Ba/Zr co-doped SrTiO₃ perovskite (6 Ba replacing Sr and 6 Zr replacing Ti per 8 f.u.), monoclinic Cm, one special quasirandom structure, stress-free, pseudocubic axes a ≤ b ≤ c by DFT-PBEsol (remark: the same calculation in PBEsol on the r2SCAN+rVV10 structure missed its lab check) => ε_∞ along a 5.16, ε_∞ along b 5.16, optical dielectric constant along the c axis 4.98
bare W(110), band of the antisymmetric W-O stretch of O bonded to Mo and two W (one mode per cell) at the reacting site after the step MoO2Cl2 → MoO2Cl* + Cl*, 1.1 nm² cell by rev-vdW-DF2 (remark: not checked against measurements; the product may have lower forms) => infrared band strength per cell for out-of-plane polarisation 0.9 km/mol
pentatitanium trisilicide (Ti₅Si₃) [P6₃/mcm], Cr diffusion by exchange with a vacancy, substitutional on the Ti site, paired with V_Ti by PBEsol on r2SCAN geometries (remark: not checked against measurements) => E_b(solute–vacancy), with E_b > 0 for attraction 0.03 eV
amorphous In-Ga oxide (In:Ga = 1:2), In atom (bonded to 5 O and 1 H; to 5 O without the defect; 2.07 Å from the defect) at interstitial H (charge -1; as H on metal; nearest metals Ga at 1.6 Å, In at 2.1 Å, Ga at 2.8 Å, Ga at 2.8 Å and Ga at 2.8 Å) by LAK on r2SCAN geometries (remark: such values missed their lab check, which had only other elements; a learned potential made the glass; usually not the lowest form at this charge) => ¹¹⁵In NQCC (C_Q) 123 MHz